Relaxed structures from a DFT study of these cases:
- an O vacancy with added S near the interface of amorphous HfO2 on amorphous InGaZnO4
- an O vacancy near the interface of amorphous HfO2 on amorphous InGaZnO4

They can include metastable forms and reference structures, such as a clean host or a free molecule. Learned potentials proposed many of the starting structures, and made any amorphous part.

A periodic cell (Ga20Hf40In20O159SZn20, charge +4, net moment 2 μB), relaxed in r2SCAN:
260
Lattice="11 0 0 0 11 0 0 0 26.3517" pbc="T T T"
O 7.82 1.039 0.072
O 5.928 8.42 0.112
In 1.629 9.327 0.257
O 5.134 0.098 0.503
O 4.251 5.75 0.469
O 3.337 8.283 0.738
Ga 0.79 4.324 0.78
O 10.256 5.553 0.844
In 9.428 2.177 0.97
Zn 5.206 2.038 1.074
O 0.151 7.956 1.114
O 7.551 9.766 1.549
Zn 6.942 7.547 1.592
O 7.122 5.457 1.692
In 4.79 9.569 1.868
In 9.643 9.593 1.898
O 0.698 10.302 1.883
In 1.839 1.051 1.984
O 1.763 5.38 2.021
Zn 7.219 0.579 2.115
O 0.715 2.853 2.053
O 3.625 2.158 2.246
Ga 8.925 5.521 2.283
In 3.572 6.607 2.318
O 8.766 7.48 2.273
O 6.626 2.424 2.37
Ga 0.605 6.808 2.491
O 9.218 0.831 2.666
O 9.183 3.669 2.689
O 5.323 7.748 2.798
Zn 2.894 3.769 2.944
Zn 6.148 4.214 2.858
O 3.171 10.45 2.874
O 1.933 7.832 3.191
O 5.818 10.861 3.444
O 4.476 4.871 3.468
O 10.413 5.952 3.64
Ga 1.584 9.622 3.62
Zn 4.202 0.939 3.758
In 0.079 3.887 3.837
Zn 8.115 2.449 3.882
O 10.322 9.308 3.954
O 1.225 0.612 4.136
O 7.675 5.986 4.472
In 9.12 7.622 4.526
In 10.198 0.398 4.629
O 1.975 4.02 4.644
In 5.795 7.181 4.752
Ga 6.835 10.374 4.868
O 3.674 6.807 4.97
O 7.292 8.646 5.012
O 6.761 3.254 5.059
O 8.18 0.669 5.25
O 10.22 2.634 5.227
O 3.745 1.738 5.442
O 2.078 9.431 5.485
In 3.677 4.78 5.572
Ga 7.297 4.814 5.843
In 2.049 0.61 6.127
Zn 5.449 2.14 6.095
Ga 3.022 8.001 6.16
O 5.677 5.602 6.308
O 6.02 0.071 6.385
O 9.956 7.544 6.469
O 10.982 10.757 6.53
O 4.784 8.449 6.744
Zn 0.423 8.822 6.746
Ga 10.692 3.066 6.956
Ga 7.796 0.961 7.1
O 8.41 4.89 7.314
O 0.144 4.775 7.436
Ga 9.827 6.1 7.543
O 1.861 7.461 7.473
Ga 4.931 10.11 7.51
O 3.348 4.457 7.614
O 1.045 1.918 7.663
O 6.509 2.219 7.722
Zn 5.635 6.952 7.714
O 9.252 2.159 7.774
O 3.218 10.752 7.761
Zn 1.817 5.611 8.078
O 8.529 10.641 8.175
In 10.472 0.447 8.476
O 7.307 7.205 8.664
In 7.837 3.484 8.841
O 0.686 9.643 8.906
Zn 2.172 2.254 9.146
O 5.838 10.332 9.088
In 7.687 9.114 9.22
Ga 4.309 4.491 9.262
O 4.638 6.41 9.271
O 10.341 6.718 9.284
Ga 2.487 9.996 9.294
Zn 5.647 1.346 9.421
O 4.046 2.609 9.564
O 6.202 4.424 10.006
Ga 10.993 8.342 10.024
O 3.754 8.885 10.025
O 2.527 5.392 10.099
O 7.327 1.942 10.26
O 9.207 3.981 10.348
O 2.34 0.46 10.393
O 10.185 0.975 10.528
In 6.461 6.521 10.525
Ga 3.288 7.118 10.517
O 9.386 9.058 10.627
Ga 9.774 5.675 10.695
O 1.307 2.793 10.864
O 1.495 7.892 11.018
O 6.675 8.707 11.113
Ga 5.104 9.783 11.062
In 8.301 0.498 11.321
O 5.325 0.603 11.353
Zn 0.812 0.41 11.561
In 3.642 1.751 11.592
Ga 1.907 4.375 11.567
O 8.329 6.348 11.598
Zn 6.924 3.248 11.713
In 10.272 2.862 11.757
O 0.133 5.127 11.814
O 4.701 6.691 11.894
O 3.696 3.839 11.994
In 8.674 8.376 12.548
O 0.453 9.909 12.657
O 8.222 2.13 12.806
Ga 4.597 5.135 12.843
O 4.447 9.339 12.763
Ga 1.218 8.279 12.881
O 6.313 4.459 13.122
O 8.323 10.452 13.085
O 0.027 1.528 13.174
O 2.204 6.677 13.335
O 10.54 7.439 13.301
O 2.936 1.06 13.425
Zn 5.655 8.058 13.407
O 1.512 3.945 13.506
Zn 7.953 5.62 13.534
Hf 0.353 5.654 13.866
O 7.362 7.453 13.855
Zn 10.42 10.724 13.997
O 9.644 4.652 14.117
Zn 3.508 10.311 14.054
Hf 1.565 2.161 14.405
Hf 7.721 1.017 14.541
O 4.263 5.356 14.693
O 2.109 8.832 14.664
O 5.867 2.265 14.796
Hf 3.055 7.023 15.194
O 4.837 8.034 15.331
Hf 5.761 4.162 15.384
O 7.495 5.041 15.524
O 9.21 10.917 15.497
O 0.874 0.335 15.579
O 6.297 10.968 15.596
O 1.381 5.834 15.704
O 8.604 2.337 15.778
O 0.232 2.865 15.84
O 2.945 2.526 15.954
O 3.772 10.567 16.037
Hf 9.453 4.135 16.115
Hf 4.738 1.388 16.324
O 9.732 6.312 16.342
Hf 5.689 9.336 16.541
Hf 1.59 9.707 16.506
O 7.524 8.48 16.642
Hf 10.238 1.222 16.735
Hf 7.844 6.445 17.045
O 10.985 8.508 17.014
O 5.288 3.373 17.139
O 2.593 7.817 17.127
O 5.666 6.118 17.248
Hf 1.794 3.375 17.5
Hf 0.533 6.551 17.454
O 10.903 4.333 17.635
O 8.377 4.656 17.867
Hf 9.086 9.133 17.929
O 5.476 0.966 18.118
O 10.33 10.737 18.06
O 0.91 1.768 18.26
O 9.285 2.098 18.349
O 2.328 10.297 18.253
O 2.065 5.3 18.433
O 5.139 9.227 18.512
S 4.886 5.867 18.564
O 7.799 10.517 18.602
O 3.202 2.471 18.683
O 8.269 7.361 18.78
Hf 3.221 8.55 19.098
Hf 5.226 2.876 19.238
O 10.582 6.13 19.245
Hf 9.705 3.933 19.34
Hf 2.283 0.883 19.592
O 1.348 7.942 19.61
Hf 9.384 0.611 19.746
Hf 6.08 10.764 19.798
O 9.779 9.033 19.934
O 6.999 3.09 20.056
Hf 1.372 5.879 20.347
O 3.675 6.868 20.275
O 4.826 1.274 20.522
O 0.509 4.028 20.549
O 0.384 0.286 20.564
Hf 9.183 7.003 20.593
O 3.039 9.943 20.586
O 8.693 5.056 20.654
O 4.337 3.921 20.789
O 9.617 2.344 20.852
O 7.779 0.197 20.985
Hf 0.505 9.223 21.124
O 2.277 1.979 21.355
O 5.795 9.613 21.455
O 10.968 7.127 21.671
Hf 0.373 2.316 21.891
Hf 7.523 3.794 21.884
O 7.915 7.798 21.916
O 6.281 5.43 22.045
Hf 4.298 5.662 21.961
O 2.186 5.827 22.168
Hf 4.117 2.318 22.358
O 1.931 8.717 22.542
Hf 3.966 9.342 22.462
O 9.961 9.623 22.515
Hf 7.788 9.768 22.471
O 4.035 0.27 22.901
O 6.115 2.611 22.914
O 4.766 7.447 23.051
O 8.449 5.292 23.186
O 8.689 2.759 23.339
O 3.927 4.228 23.318
O 0.533 0.831 23.442
O 0.385 3.418 23.544
Hf 1.28 7.024 23.541
Hf 7.052 6.74 23.557
O 8.414 0.049 24.038
O 7.022 8.783 24.088
O 3.17 2.071 24.312
Hf 9.644 4.253 24.418
Hf 10.306 10.443 24.43
O 10.776 6.068 24.523
O 6.046 0.33 24.569
Hf 7.223 2.013 24.628
O 3.766 9.345 24.605
O 5.664 5.821 24.824
O 2.723 6.449 24.76
O 0.481 8.649 24.885
Hf 4.066 0.315 25.003
Hf 1.156 2.01 25.048
Hf 3.939 4.324 25.327
O 8.172 6.59 25.406
Hf 4.385 7.446 25.418
O 5.432 2.995 25.744
O 8.142 3.608 25.7
Hf 7.179 10.028 25.816
O 10.731 0.743 25.926
Hf 9.958 7.27 25.937
O 9.195 9.274 25.916
O 10.689 3.252 25.987
O 2.18 3.674 26.064
O 2.306 0.429 26.187
Zn 6.921 5.06 26.176

A periodic cell (Ga20Hf40In20O159SZn20, charge +2), relaxed in r2SCAN:
260
Lattice="11 0 0 0 11 0 0 0 26.3517" pbc="T T T"
O 7.817 1.014 0.068
O 5.94 8.391 0.087
In 1.651 9.312 0.222
O 5.154 0.051 0.459
O 4.224 5.721 0.477
O 3.343 8.272 0.748
Ga 0.832 4.309 0.765
In 9.447 2.159 0.93
O 10.294 5.549 0.865
Zn 5.235 1.978 1.047
O 0.167 7.952 1.104
Zn 6.966 7.516 1.554
O 7.549 9.739 1.552
O 7.143 5.418 1.707
In 4.81 9.55 1.849
In 9.657 9.586 1.871
O 0.723 10.289 1.857
In 1.866 1.032 1.951
O 0.749 2.837 2.039
O 1.779 5.361 2.022
Zn 7.248 0.56 2.113
O 3.652 2.132 2.222
Ga 8.947 5.503 2.289
In 3.58 6.596 2.328
O 8.781 7.46 2.272
O 6.635 2.395 2.374
Ga 0.606 6.784 2.468
O 9.248 0.802 2.628
O 9.204 3.643 2.678
O 5.351 7.726 2.778
Zn 2.913 3.738 2.93
Zn 6.156 4.184 2.873
O 3.188 10.433 2.863
O 1.924 7.813 3.188
O 5.827 10.845 3.428
O 4.482 4.845 3.463
O 10.427 5.934 3.641
Ga 1.588 9.611 3.598
Zn 4.216 0.922 3.748
In 0.099 3.868 3.82
Zn 8.123 2.453 3.884
O 10.334 9.307 3.932
O 1.233 0.615 4.112
O 7.702 5.989 4.5
In 9.144 7.62 4.522
In 10.206 0.393 4.609
O 1.99 4.007 4.628
In 5.825 7.194 4.741
O 3.697 6.816 4.921
Ga 6.847 10.385 4.859
O 6.763 3.279 5.049
O 7.319 8.661 4.995
O 8.183 0.695 5.224
O 10.223 2.631 5.215
O 3.755 1.74 5.419
O 2.08 9.434 5.458
In 3.683 4.795 5.553
Ga 7.3 4.822 5.872
In 2.05 0.622 6.11
Zn 5.443 2.162 6.101
Ga 3.031 8.004 6.115
O 5.679 5.625 6.298
O 6.016 0.094 6.357
O 9.967 7.539 6.466
O 10.992 10.758 6.507
O 4.792 8.468 6.697
Zn 0.441 8.814 6.765
Ga 10.691 3.06 6.949
Ga 7.784 0.984 7.09
O 0.132 4.774 7.423
O 8.395 4.903 7.359
O 1.877 7.434 7.416
Ga 4.924 10.126 7.485
O 1.047 1.928 7.644
O 3.345 4.474 7.579
Ga 9.823 6.108 7.558
O 6.513 2.251 7.716
Zn 5.618 6.977 7.705
O 3.201 10.741 7.723
O 9.245 2.17 7.765
Zn 1.807 5.603 8.072
O 8.521 10.623 8.099
In 10.465 0.419 8.453
O 7.28 7.266 8.65
In 7.874 3.476 8.897
O 0.68 9.577 8.854
O 5.818 10.374 9.054
Zn 2.084 2.279 9.198
Ga 4.281 4.501 9.248
O 4.604 6.416 9.238
In 7.654 9.174 9.241
O 10.349 6.7 9.295
Ga 2.461 10.011 9.27
Zn 5.596 1.374 9.427
O 4.002 2.638 9.541
O 6.188 4.454 10.002
Ga 10.993 8.336 10.05
O 3.728 8.897 9.986
O 2.488 5.388 10.087
O 2.277 0.472 10.341
O 7.282 1.943 10.264
O 10.204 0.951 10.441
O 9.168 3.969 10.504
In 6.442 6.568 10.505
Ga 3.251 7.13 10.489
O 9.38 9.059 10.614
Ga 9.767 5.685 10.73
O 1.319 2.77 10.964
O 1.484 7.878 11.058
O 6.612 8.753 11.095
Ga 5.031 9.815 11.078
O 5.215 0.635 11.314
In 8.396 0.586 11.311
Zn 0.753 0.563 11.564
In 3.541 1.782 11.584
Ga 1.836 4.404 11.605
O 8.308 6.413 11.568
Zn 6.914 3.297 11.688
O 4.655 6.731 11.839
O 0.125 5.227 11.889
O 3.636 3.865 12.009
In 10.123 3.159 12.263
In 8.666 8.419 12.544
O 0.516 9.957 12.643
O 8.184 2.174 12.807
Ga 4.619 5.155 12.752
O 4.34 9.372 12.763
Ga 1.187 8.291 12.94
O 8.306 10.499 13.048
O 6.334 4.51 13.1
O 10.976 1.537 13.229
O 2.896 1.051 13.426
O 10.501 7.48 13.356
Zn 5.595 8.123 13.387
Zn 7.934 5.699 13.548
O 2.108 6.71 13.494
O 1.392 3.946 13.551
O 7.302 7.515 13.789
O 9.556 4.527 13.936
Zn 10.455 10.707 13.993
Hf 0.325 5.699 14.086
Zn 3.41 10.292 14.144
Hf 1.579 2.156 14.448
Hf 7.726 1.051 14.535
O 4.27 5.414 14.537
O 5.884 2.337 14.816
O 2.045 8.842 14.815
Hf 3.12 7.008 15.3
O 4.804 8.172 15.294
Hf 5.724 4.287 15.378
O 9.222 10.931 15.45
O 6.383 0.016 15.645
O 0.898 0.333 15.604
O 7.48 5.199 15.602
O 8.631 2.365 15.743
O 2.97 2.568 15.945
O 0.224 2.895 15.851
O 1.725 5.575 15.881
O 10.275 6.03 15.885
Hf 9.381 4.22 16.129
O 3.874 10.655 16.075
Hf 4.796 1.476 16.349
Hf 5.646 9.431 16.543
Hf 1.383 9.647 16.645
Hf 10.242 1.235 16.699
O 7.399 8.286 16.7
O 5.175 5.994 16.805
O 10.865 8.306 17.041
O 5.345 3.425 17.141
O 2.512 7.786 17.198
Hf 7.21 6.349 17.406
Hf 0.619 6.416 17.442
Hf 1.792 3.389 17.494
O 10.837 4.245 17.724
O 8.367 4.745 17.872
Hf 9.032 8.991 17.897
O 10.401 10.611 17.907
O 5.6 1.083 18.141
O 0.93 1.744 18.249
O 9.246 1.99 18.331
O 2.328 10.241 18.267
S 5.02 6.066 18.503
O 5.136 9.387 18.526
O 7.834 10.449 18.548
O 3.252 2.456 18.628
O 2.019 5.223 18.6
O 8.195 7.346 18.855
Hf 5.247 2.996 19.214
O 10.534 6.17 19.213
Hf 3.328 8.479 19.16
Hf 9.593 3.82 19.364
Hf 2.329 0.86 19.559
Hf 9.459 0.467 19.686
O 1.462 7.848 19.714
Hf 6.125 10.835 19.779
O 9.823 9.019 19.902
O 7.064 3.178 20.029
Hf 1.189 5.767 20.392
O 0.433 0.232 20.533
O 4.854 1.338 20.512
O 0.363 3.958 20.6
Hf 9.171 7.007 20.615
O 2.965 9.978 20.596
O 8.742 5.043 20.729
O 9.634 2.189 20.804
O 4.355 3.965 20.819
O 4.005 7.486 20.789
O 7.851 0.173 20.928
Hf 0.611 9.187 21.089
O 2.27 1.997 21.314
O 5.855 9.683 21.471
O 10.938 7.094 21.703
Hf 0.356 2.208 21.868
Hf 7.473 3.845 21.91
Hf 4.313 5.73 21.943
O 7.912 7.793 21.941
O 6.288 5.484 22.051
O 2.21 5.849 22.105
Hf 4.112 2.315 22.325
Hf 4.003 9.224 22.367
Hf 7.813 9.774 22.449
O 9.986 9.624 22.497
O 1.923 8.697 22.58
O 4.016 0.214 22.843
O 6.111 2.603 22.917
O 4.888 7.42 23.246
O 8.693 2.755 23.285
O 3.947 4.258 23.32
O 8.401 5.279 23.271
O 0.575 0.779 23.435
O 0.399 3.358 23.516
Hf 1.276 7.004 23.528
Hf 7.032 6.768 23.619
O 8.443 0.083 24.02
O 7.123 8.802 24.106
O 3.2 2.055 24.282
Hf 9.679 4.205 24.38
Hf 10.319 10.421 24.404
O 6.061 0.301 24.531
O 10.765 6.038 24.52
Hf 7.247 1.973 24.595
O 3.754 9.294 24.58
O 2.712 6.435 24.745
Hf 4.073 0.251 24.917
O 5.704 5.742 24.889
O 0.473 8.615 24.878
Hf 1.189 1.998 25.027
Hf 3.996 4.277 25.313
Hf 4.383 7.397 25.43
O 8.159 6.619 25.483
O 5.482 2.953 25.738
O 8.201 3.549 25.695
Hf 7.182 10.017 25.817
O 10.739 0.753 25.901
Hf 9.969 7.254 25.938
O 9.221 9.286 25.935
O 10.729 3.259 25.971
O 2.325 0.406 26.148
O 2.219 3.639 26.056
Zn 6.984 4.999 26.188

A periodic cell (Ga20Hf40In20O159SZn20, charge +2), relaxed in r2SCAN:
260
Lattice="11 0 0 0 11 0 0 0 26.3517" pbc="T T T"
O 7.786 1.031 0.052
O 6.002 8.379 0.112
In 1.676 9.315 0.254
O 5.124 0.065 0.473
O 4.277 5.712 0.464
Ga 0.797 4.346 0.748
O 3.383 8.265 0.733
In 9.412 2.214 0.897
Zn 5.213 2.009 1.024
O 10.32 5.613 0.962
O 0.187 7.973 1.127
Zn 6.957 7.537 1.634
O 7.558 9.778 1.568
O 7.14 5.448 1.72
In 1.839 1.055 1.943
In 4.801 9.574 1.869
In 9.656 9.61 1.886
O 0.708 10.308 1.862
O 0.724 2.861 2.012
O 1.798 5.372 2.006
Zn 7.236 0.6 2.103
O 3.633 2.152 2.205
O 6.632 2.439 2.32
Ga 8.934 5.537 2.34
In 3.59 6.603 2.306
O 8.78 7.494 2.297
Ga 0.607 6.777 2.482
O 9.233 0.859 2.634
O 9.194 3.678 2.69
O 5.337 7.756 2.805
Zn 2.905 3.767 2.908
Zn 6.161 4.199 2.913
O 3.169 10.45 2.858
O 1.932 7.828 3.175
O 5.817 10.884 3.425
O 4.475 4.865 3.462
Ga 1.579 9.622 3.607
Zn 4.191 0.949 3.738
O 10.432 5.958 3.687
In 0.092 3.876 3.816
Zn 8.132 2.452 3.865
O 10.336 9.333 3.943
O 1.233 0.632 4.117
O 7.7 6.014 4.494
In 9.148 7.648 4.548
In 10.206 0.419 4.615
O 1.985 4.014 4.612
In 5.809 7.218 4.77
Ga 6.843 10.409 4.85
O 3.685 6.819 4.939
O 6.756 3.302 5.006
O 7.312 8.684 4.989
O 8.182 0.71 5.228
O 10.228 2.642 5.221
O 3.748 1.763 5.415
O 2.08 9.443 5.465
In 3.671 4.796 5.552
Ga 7.303 4.833 5.857
In 2.051 0.637 6.118
Zn 5.444 2.176 6.087
Ga 3.025 8.011 6.129
O 6.006 0.113 6.344
O 5.681 5.628 6.297
O 9.962 7.564 6.49
O 10.995 10.771 6.511
O 4.796 8.471 6.695
Zn 0.446 8.829 6.783
Ga 10.691 3.071 6.957
Ga 7.781 0.996 7.095
O 8.399 4.912 7.342
O 0.135 4.786 7.422
O 1.875 7.443 7.433
Ga 4.93 10.135 7.476
O 3.346 4.473 7.582
Ga 9.823 6.116 7.565
O 1.051 1.941 7.656
O 6.511 2.273 7.696
Zn 5.621 6.975 7.713
O 3.206 10.745 7.726
O 9.243 2.182 7.77
Zn 1.809 5.605 8.081
O 8.519 10.636 8.105
In 10.466 0.428 8.451
O 7.277 7.264 8.662
In 7.859 3.498 8.887
O 0.695 9.593 8.869
O 5.826 10.386 9.036
Zn 2.08 2.29 9.223
O 4.587 6.433 9.233
In 7.644 9.179 9.24
Ga 4.277 4.51 9.255
O 10.347 6.701 9.301
Ga 2.478 10.03 9.285
Zn 5.579 1.363 9.431
O 4.002 2.645 9.573
O 6.178 4.476 9.998
Ga 10.997 8.338 10.046
O 3.724 8.912 10.031
O 2.496 5.371 10.095
O 7.25 1.971 10.249
O 2.291 0.493 10.355
O 10.204 0.961 10.435
O 9.151 3.988 10.499
In 6.423 6.581 10.526
Ga 3.244 7.128 10.494
O 9.383 9.062 10.601
Ga 9.758 5.698 10.745
O 1.291 2.782 10.979
O 1.477 7.851 11.057
O 6.607 8.75 11.097
Ga 5.022 9.786 11.153
O 5.217 0.606 11.329
In 8.377 0.611 11.27
Zn 0.75 0.561 11.553
In 3.565 1.781 11.618
Ga 1.835 4.405 11.623
O 8.297 6.425 11.581
Zn 6.929 3.342 11.686
O 4.631 6.732 11.837
O 0.124 5.231 11.895
O 3.624 3.864 12.062
In 10.138 3.156 12.241
In 8.644 8.434 12.525
O 0.567 9.949 12.639
O 8.2 2.195 12.766
Ga 4.587 5.186 12.789
O 4.341 9.338 12.839
Ga 1.178 8.262 12.941
O 8.262 10.507 12.985
O 6.328 4.557 13.096
O 10.976 1.519 13.21
O 10.487 7.478 13.348
O 2.914 1.041 13.457
O 2.11 6.705 13.524
Zn 5.606 8.15 13.536
O 1.371 3.94 13.576
Zn 7.946 5.732 13.578
O 7.323 7.546 13.827
O 9.546 4.525 13.923
Zn 10.482 10.679 13.974
Hf 0.314 5.701 14.1
Zn 3.333 10.244 14.181
Hf 1.552 2.131 14.445
Hf 7.705 1.037 14.47
O 4.29 5.445 14.59
O 5.887 2.322 14.677
O 1.975 8.81 14.884
Hf 5.766 4.275 15.327
Hf 3.089 7.03 15.367
O 4.819 8.122 15.433
O 9.212 10.937 15.362
O 0.882 0.304 15.61
O 7.492 5.21 15.63
O 6.378 10.975 15.585
O 8.582 2.348 15.718
O 0.181 2.863 15.841
O 1.722 5.575 15.932
O 10.272 6.009 15.883
O 2.93 2.501 15.954
Hf 9.37 4.188 16.1
O 3.869 10.587 16.06
Hf 4.781 1.4 16.174
Hf 5.674 9.434 16.646
Hf 10.199 1.193 16.653
Hf 1.279 9.628 16.73
O 7.376 8.208 16.862
O 5.327 3.301 17.002
O 5.224 5.897 16.95
O 10.79 8.233 17.155
O 2.473 7.794 17.266
Hf 1.762 3.385 17.466
Hf 0.577 6.37 17.498
Hf 7.238 6.257 17.552
O 10.864 4.286 17.685
O 8.387 4.63 17.864
O 10.402 10.562 17.851
O 5.435 0.977 18.022
Hf 8.997 8.88 18.094
O 0.924 1.768 18.276
O 9.289 1.986 18.301
O 2.29 10.274 18.296
O 1.988 5.222 18.646
S 5.103 5.588 18.622
O 5.111 9.357 18.595
O 7.82 10.455 18.553
O 3.167 2.61 18.707
Hf 5.122 2.903 19.033
O 8.185 7.219 19.054
Hf 3.287 8.553 19.2
Hf 9.706 3.773 19.345
O 10.447 6.058 19.356
Hf 2.37 0.879 19.626
Hf 9.516 0.432 19.663
O 1.421 7.811 19.74
Hf 6.189 0.052 19.827
O 6.807 2.29 20.008
O 9.84 9.097 19.962
O 4.449 1.207 20.384
Hf 1.207 5.787 20.434
O 8.401 4.725 20.542
O 0.441 0.238 20.587
O 2.846 9.952 20.649
O 0.313 3.993 20.703
O 9.614 2.163 20.779
O 4.027 7.549 20.811
O 4.832 3.913 20.875
Hf 9.096 6.637 20.927
O 7.97 0.117 20.952
Hf 0.573 9.162 21.131
O 2.19 2.114 21.329
O 5.84 9.861 21.504
Hf 7.076 3.538 21.627
O 10.979 7.052 21.776
O 7.791 7.854 21.827
Hf 0.283 2.205 21.883
Hf 4.43 5.802 21.977
O 2.318 5.841 22.09
O 6.403 5.389 22.218
Hf 4.003 2.254 22.332
Hf 4.007 9.229 22.357
Hf 7.807 9.773 22.441
O 1.942 8.676 22.629
O 9.989 9.569 22.581
O 3.901 0.216 22.867
O 5.978 2.318 22.881
O 8.887 5.757 22.895
O 8.376 3.076 23.178
O 4.962 7.432 23.209
O 3.98 4.248 23.264
O 0.548 0.793 23.46
O 0.208 3.359 23.524
Hf 1.354 6.976 23.542
Hf 7.193 6.751 23.602
O 8.459 0.161 24.003
O 7.237 8.752 24.15
O 3.144 2.087 24.292
Hf 9.548 4.4 24.322
Hf 10.308 10.428 24.426
O 6.041 0.248 24.549
Hf 7.191 1.984 24.575
O 3.815 9.28 24.579
O 10.955 6.004 24.66
O 2.846 6.363 24.705
Hf 4.039 0.256 24.928
O 5.792 5.796 24.884
O 0.507 8.606 24.914
Hf 1.1 2.063 25.027
Hf 3.938 4.319 25.265
O 8.367 6.293 25.332
Hf 4.474 7.405 25.418
O 5.461 2.979 25.694
O 8.167 3.543 25.654
Hf 7.184 10.026 25.832
O 10.694 0.818 25.921
O 10.659 3.371 25.941
O 9.221 9.259 25.943
O 2.182 3.677 26.029
Hf 10.045 7.257 25.953
O 2.293 0.403 26.143
Zn 6.899 4.926 26.244
